Q: What does DFT (r2SCAN) give for BaIn6Sn2 (P4/mmm)?
A: The shear modulus μ is 5.1 GPa, the Young's modulus of elasticity is 14.7 GPa, the Poisson coefficient is 0.43, the mass density is 6.64 g/cm^3, the modulus of hydrostatic compression is 37.3 GPa and the elastic anisotropy index Aᵁ is 1.8.

Q: What does DFT (r2SCAN) give for CuPd2Mn (I4/mmm)?
A: The shear modulus μ is 50.5 GPa, the Young's modulus of elasticity is 137 GPa, the Poisson coefficient is 0.35, the mass density is 9.79 g/cm^3, the modulus of hydrostatic compression is 154 GPa and the elastic anisotropy index Aᵁ is 3.5.

Task: estimate the DFT (r2SCAN) result for Ga2Ni4YCa2 (C2/m).
Answer: shear modulus μ 29.0 GPa, Young's modulus of elasticity 77.6 GPa, Poisson coefficient 0.34, mass density 5.57 g/cm^3, modulus of hydrostatic compression 78.3 GPa and elastic anisotropy index Aᵁ 1.2

Q: What does DFT (r2SCAN) give for GaLi2 (Cmcm)?
A: The shear modulus μ is 31.2 GPa, the Young's modulus of elasticity is 72.3 GPa, the Poisson coefficient is 0.16, the mass density is 3.03 g/cm^3, the modulus of hydrostatic compression is 34.6 GPa and the elastic anisotropy index Aᵁ is 2.4.

Task: estimate the DFT (r2SCAN) result for FeMgYLa2 (P4/mmm).
Answer: shear modulus μ 18.4 GPa, Young's modulus of elasticity 47.9 GPa, Poisson coefficient 0.30, mass density 5.01 g/cm^3, modulus of hydrostatic compression 40.7 GPa and elastic anisotropy index Aᵁ 0.22

Task: estimate the r2SCAN+U result for NaVO5As (P21/c).
Answer: shear modulus μ 49.8 GPa, Young's modulus of elasticity 126 GPa, Poisson coefficient 0.26, mass density 4.03 g/cm^3, modulus of hydrostatic compression 83.8 GPa and elastic anisotropy index Aᵁ 0.67

Task: estimate the DFT (r2SCAN) result for Na2Cd3P4O14 (P-1).
Answer: shear modulus μ 32.6 GPa, Young's modulus of elasticity 85.8 GPa, Poisson coefficient 0.31, mass density 4.30 g/cm^3, modulus of hydrostatic compression 73.9 GPa and elastic anisotropy index Aᵁ 0.90

Task: estimate the r2SCAN+rVV10 result for C20H22Mo2N2O8 (P-1).
Answer: shear modulus μ 7.7 GPa, Young's modulus of elasticity 19.5 GPa, Poisson coefficient 0.26, mass density 1.97 g/cm^3, modulus of hydrostatic compression 12.8 GPa and elastic anisotropy index Aᵁ 3.9

Q: What does DFT (r2SCAN) give for Ag5ScSe4 (C2/m)?
A: The shear modulus μ is 13.9 GPa, the Young's modulus of elasticity is 38.8 GPa, the Poisson coefficient is 0.40, the mass density is 7.04 g/cm^3, the modulus of hydrostatic compression is 61.8 GPa and the elastic anisotropy index Aᵁ is 1.9.

Task: estimate the DFT (r2SCAN) result for lithium indium pyrophosphate (P21).
Answer: shear modulus μ 39.3 GPa, Young's modulus of elasticity 97.0 GPa, Poisson coefficient 0.23, mass density 3.53 g/cm^3, modulus of hydrostatic compression 52.7 GPa and elastic anisotropy index Aᵁ 0.95
In the lab, LiInP2O7 (P21) shows a density of 3.58 g/cm³ (monoclinic, calculated from lattice parameters).

Task: estimate the DFT (r2SCAN) result for MnFeAl2 (I4/mmm).
Answer: shear modulus μ 70.6 GPa, Young's modulus of elasticity 177 GPa, Poisson coefficient 0.25, mass density 5.11 g/cm^3, modulus of hydrostatic compression 119 GPa and elastic anisotropy index Aᵁ 2.9

Task: estimate the r2SCAN+rVV10 result for C14H10N6 (P-1).
Answer: shear modulus μ 5.3 GPa, Young's modulus of elasticity 14.0 GPa, Poisson coefficient 0.33, mass density 1.49 g/cm^3, modulus of hydrostatic compression 13.1 GPa and elastic anisotropy index Aᵁ 2.2

Task: estimate the DFT (r2SCAN) result for IrAgBa2O6 (Fm-3m).
Answer: shear modulus μ 35.3 GPa, Young's modulus of elasticity 95.2 GPa, Poisson coefficient 0.35, mass density 7.73 g/cm^3, modulus of hydrostatic compression 104 GPa and elastic anisotropy index Aᵁ 0.41

Q: What does DFT (r2SCAN) give for Al3Pd2Sr4 (C2/m)?
A: The shear modulus μ is 17.3 GPa, the Young's modulus of elasticity is 44.4 GPa, the Poisson coefficient is 0.28, the mass density is 4.18 g/cm^3, the modulus of hydrostatic compression is 33.6 GPa and the elastic anisotropy index Aᵁ is 1.0.

Q: What does DFT (r2SCAN) give for In2PtPd3Y2 (P3m1)?
A: The shear modulus μ is 35.6 GPa, the Young's modulus of elasticity is 96.8 GPa, the Poisson coefficient is 0.36, the mass density is 9.47 g/cm^3, the modulus of hydrostatic compression is 114 GPa and the elastic anisotropy index Aᵁ is 0.05.

Q: What does DFT (r2SCAN) give for Hf2N2S (P63/mmc)?
A: The shear modulus μ is 78.6 GPa, the Young's modulus of elasticity is 206 GPa, the Poisson coefficient is 0.31, the mass density is 9.75 g/cm^3, the modulus of hydrostatic compression is 179 GPa and the elastic anisotropy index Aᵁ is 0.15.

Q: What does r2SCAN+U give for ilmenite-type MnCoO3?
A: The shear modulus μ is 86.4 GPa, the Young's modulus of elasticity is 226 GPa, the Poisson coefficient is 0.31, the mass density is 5.55 g/cm^3, the modulus of hydrostatic compression is 192 GPa and the elastic anisotropy index Aᵁ is 0.27.

Q: What does DFT (r2SCAN) give for CaLaZnIn (F-43m)?
A: The shear modulus μ is 28.3 GPa, the Young's modulus of elasticity is 70.3 GPa, the Poisson coefficient is 0.24, the mass density is 5.34 g/cm^3, the modulus of hydrostatic compression is 45.2 GPa and the elastic anisotropy index Aᵁ is 0.40.

Q: What does DFT (r2SCAN) give for AgTe2O6 (P-31m)?
A: The shear modulus μ is 20.2 GPa, the Young's modulus of elasticity is 55.8 GPa, the Poisson coefficient is 0.38, the mass density is 5.94 g/cm^3, the modulus of hydrostatic compression is 56.7 GPa and the elastic anisotropy index Aᵁ is 5.1.

Task: estimate the r2SCAN+U+rVV10 result for MnC2O4·2H2O (C2/c).
Answer: shear modulus μ 14.6 GPa, Young's modulus of elasticity 38.1 GPa, Poisson coefficient 0.30, mass density 2.45 g/cm^3, modulus of hydrostatic compression 20.0 GPa and elastic anisotropy index Aᵁ 7.0

Task: estimate the DFT (r2SCAN) result for Rh5Tb8C12 (C2/m).
Answer: shear modulus μ 62.4 GPa, Young's modulus of elasticity 160 GPa, Poisson coefficient 0.28, mass density 8.71 g/cm^3, modulus of hydrostatic compression 117 GPa and elastic anisotropy index Aᵁ 0.48

Q: What does DFT (r2SCAN) give for Y3La5O12 (I212121)?
A: The shear modulus μ is 48.1 GPa, the Young's modulus of elasticity is 128 GPa, the Poisson coefficient is 0.33, the mass density is 5.61 g/cm^3, the modulus of hydrostatic compression is 126 GPa and the elastic anisotropy index Aᵁ is 0.10.

Q: What does DFT (r2SCAN) give for HfPdCu (I4mm)?
A: The shear modulus μ is 63.4 GPa, the Young's modulus of elasticity is 168 GPa, the Poisson coefficient is 0.33, the mass density is 12.1 g/cm^3, the modulus of hydrostatic compression is 163 GPa and the elastic anisotropy index Aᵁ is 1.3.

Q: What does DFT (r2SCAN) give for La3NS3 (Pnma)?
A: The shear modulus μ is 29.0 GPa, the Young's modulus of elasticity is 74.0 GPa, the Poisson coefficient is 0.27, the mass density is 5.14 g/cm^3, the modulus of hydrostatic compression is 49.1 GPa and the elastic anisotropy index Aᵁ is 0.76.